Computed values

single Cs atom on free-standing monolayer 1H-WSe2 with a V_WSe6 vacancy complex (one W and its six Se neighbours missing), at its adsorption site by r2SCAN+rVV10 => Bader charge of Cs 0.84 e, Hirshfeld moment of Cs 0.00 μB, net spin moment 1 μB, shortest Cs-Se distance 3.57 Å